{"compound": "Nb6C2N", "space_group": "P312", "method": "PBE", "volume [Å³ per atom]": 14.1}